First-principles data

Within r2SCAN meta-GGA, a neutral Ge vacancy (site 1 of 2) in SnGe2N4 [P21/m] (28-atom cell, from the pure elements) is found to have an E$_{f}$ of 8.97 eV.
Within PW91, neutral v$_{\mathrm{C}}$ (next to 4 Si) in trigonal WSiC$_{2}$ [#156] (biaxially strained by -0.5% in the (0001) plane (ordered-cell indices), supercell of 32 atoms, chemical potentials of the pure elements) (remark: doubtful: it includes the strain energy of another functional's geometry) is found to have an E$_{f}$ of 2.31 eV.